First-principles data

Calculations on a substitutional Ni atom (Ni$_\text{C}$) in cubic diamond (carbon) (charge -2, spin 1, about C3v symmetry, nucleus: C with 3 C at 1.48 to 1.50 Å and 1 Ni at 1.78 Å, 1.78 Å from the atom with the most spin, mean of 3 alike) with r²SCAN on HSE06 geometries (remark: in a test radical the isotropic part was over 25% off the all-electron value) yield an A$_{iso}$(¹³C) of 17.7 MHz and a dipolar part of the ¹³C hyperfine interaction, (A∥ − A$_{iso}$)/2 of 11.9 MHz.